First-principles data

HfSe2S (P21/m) (carriers: electrons) was studied in HSE06 with spin-orbit coupling where it matters, at 300 K, where its electron density-of-states effective mass (HSE06) equals 1.08 mₑ. Within HSE06 hybrid DFT, rhombohedral AgTaO₃ (silver tantalate) (R3̄c, No. 167) (wavelength: 193) is found to have a refractive index n at 193 nm from the HSE06 band structure of 2.36 and a Δn at 193 nm (HSE06 bands) of 0.070. Within r2SCAN meta-GGA, CsAu2 (Pmma) is found to have a photon-energy span of the hyperbolic band of 1.14 eV, a C* value in CIELAB colour space of 30, a L* colour parameter of 63, an a* value of -6, a b* component in CIE L*a*b* color space of 29 and a smallest principal value of ħω_p of 1.23 eV. The (010) surface of Cs2GeCl2F2 (Fmm2) was studied in r2SCAN+rVV10, where its ionization potential equals 5.62 eV. Within r2SCAN meta-GGA, a (211)-oriented orthorhombic LiCu₂Sn surface (Pmmn, No. 59) is found to have a WF of 4.08 eV. Within r2SCAN+U, orthorhombic LaCuO₃ (Pnma, No. 62) is found to have a formation enthalpy of -2.23 eV/atom. Within r2SCAN meta-GGA, CsAlSeS (P21/c) is found to have a bulk elastic modulus of 16 GPa. Within r2SCAN meta-GGA, a (100)-oriented monoclinic MnAl₆C₅ surface (P2/c, No. 13) is found to have an ionization potential of 3.77 eV. trigonal BeGaAsTe (P3m1, No. 156) was studied in r2SCAN meta-GGA, where its optical permittivity ε_opt equals 8.92. Within r2SCAN+rVV10, with independent particles, cubic ZnIrTe (F4̄3m, No. 216) is found to have a film k at 365 nm of 1.45 and a film n at 365 nm of 2.26. Within Meep, on r2SCAN with the gap of HSE06, trigonal MgPdF₆ (P3̄1c, No. 163) is found to have an extinction ratio of the wire grid at 193 nm of 27.6 dB and a wire grid polarizer transmission (193 nm) of 31 %. Within r2SCAN meta-GGA, Ba2Hf7O16 (R-3) is found to have a κ_L along the highest-κ direction at 300 K (r2SCAN, BTE) of 6.15 W m-1 K-1. Ba3Sr2In2Se6 (R-3m) was studied in HSEsol, where its V/N equals 31.8 A^3/atom. Within r2SCAN meta-GGA, a (103)-oriented tetragonal CeZr₂GeO₈ surface (I4̄2m, No. 121) is found to have a surface energy of 1.35 J m-2. YCoNiSi2 (I-4m2) was studied in DFT (PBEsol), where its V/N equals 14.4 A^3/atom. orthorhombic Ru₄Ga₂Al₂Si₃ (Pcca, No. 54) was studied in HSE06 hybrid DFT, where its calculated smallest valence-to-conduction band separation at the same k-point equals 0.79 eV. Within HSE06 hybrid DFT, spinel MnIn₂O₄ (temperature: 300) (remark: without scattering by spins) is found to have a lattice thermal conductivity along the most conductive direction at 300 K from the Boltzmann transport equation with HSE06 of 19.18 W m-1 K-1, an isotropic average of κ_l at 300 K in the absence of isotopic disorder (HSE06 Boltzmann transport calculation) of 19.19 W m-1 K-1, a BTE-calculated a-axis lattice thermal conductivity κ_L at T = 300 K at the HSE06 level of 19.18 W m-1 K-1, a lattice thermal conductivity along the b axis at 300 K from the Boltzmann transport equation with HSE06 of 19.18 W m-1 K-1 and a c-axis κ_l at T = 300 K obtained by solving the BTE at the HSE06 level of 19.18 W m-1 K-1. Pd3Ag2Zn (P4/mmm) was studied in r2SCAN meta-GGA, where its V/N equals 15.4 A^3/atom. Within r2SCAN meta-GGA, orthorhombic MgSnO₂F₂ (Pmma, No. 51) (element: Sn) is found to have a ¹¹⁹Sn Δδ_IS (max − min over sites) of 0.01 mm/s and a peak separation of the ¹¹⁹Sn quadrupole doublet of 0.91 mm/s. orthorhombic AgGa₃As₂S₂ (Pmc2₁, No. 26) was studied in HSE06 hybrid DFT, where its calculated energy gap equals 1.32 eV. The (001) surface of Tl2Pb2Zr2TaNbO12 (Pm) was studied in r2SCAN meta-GGA, where its surface energy equals 0.94 J m-2. hexagonal Sr₃In₄Ga₂As₆ (P6₃mc, No. 186) was studied in r2SCAN with the gap of HSE06, with independent particles, where its film k at 365 nm equals 2.50 and its film n at 365 nm equals 4.02. Within DFT (PBEsol), tetragonal VTc₂Si (P4/mmm, No. 123) is found to have a D_calc of 8.75 g/cm³, an energy relative to the most stable decomposition products of 73 meV atom⁻¹ and a total DOS at the Fermi energy of 0.57 per eV per atom. Within r2SCAN+rVV10, the (001) surface of RbAgCdTe2 (I-4m2) (remark: may be polar) is found to have a surface energy of 0.67 J m-2.